When PbHg$_{3}$CdZn$_{4}$Sn$_{3}$O$_{16}$ (P1, triclinic) is calculated with DFT (r2SCAN), the electron mass in the lightest direction is 0.16 mₑ, the electron mass in the heaviest direction is 0.18 mₑ, the electrons' distance to the next band at their edge is 2.74 eV, the electrons' least distance to the next band, among the states near their edge is 2.57 eV, the distance from the electrons' edge to the other spin's is 0.00 eV and the hole mass in the lightest direction is 4.46 mₑ.